{"formula": "magnesium zinc selenide MgZn₇Se₈", "sg": "F4̄3m", "case": "aluminum interstitial defect, alloy with an ordered atomic arrangement", "xc": "DFT-r2SCAN", "remark": "the guest may have taken a host atom's site", "distance from the Al atom to its nearest neighbour, Se (charge +3) [Å]": 2.38, "distance from the Al atom to its nearest neighbour, Zn (charge +1) [Å]": 2.42}